crystal	system	functional	remark	log10(rate on TiN(100) / rate on Al2O3) at 150 °C
bare TiN(100) versus amorphous Al2O3 with 7.2 OH per nm²	initial uptake of tricarbonyl(cycloheptatriene)molybdenum after the inhibitor butylphosphonic acid (100 Pa; a full layer wherever it stays), precursor at 10 Pa	transition-state theory on r2SCAN+rVV10 (no better than guessing on published processes)	this method missed its lab check on sticking probabilities; first steps on ideal surfaces, not a film's selectivity; one patch of a glass that a learned potential made; the slab has a lower form; this approach missed its lab check on selectivity; uptake on TiN(100) is rough	-75.3